DFT results

Task: estimate the r²SCAN result for SiC (P6_3mc, no. 186) (6H polytype, in tension along [10-10], other stresses relaxed).
Answer: smallest silicon–carbon separation at maximum stress between atoms that were neighbours at zero strain 1.87 angstrom and maximum Si–C bond length at peak stress (bonds as defined in the unstrained crystal) 2.23 angstrom